Computed values

monoclinic Pr<sub>2</sub>SiO<sub>4</sub>Te (P2<sub>1</sub>/c) was studied in r2SCAN meta-GGA (remark: 4f levels left out), where its computed band gap equals 2.1 eV.
Within GW (G0W0@r²SCAN), Ta2Co2AlSb (I-42d) is found to have a computed band gap of 1.2 eV.
Within HSE06 hybrid DFT, DyLi₄Sm₃Te₈ (R3̄m, rhombohedral) (remark: 4f levels left out) is found to have a computed band gap of 1.4 eV.
SrFePuO6 (P-31c) was studied in HSE06 hybrid DFT, where its computed band gap equals 2.8 eV.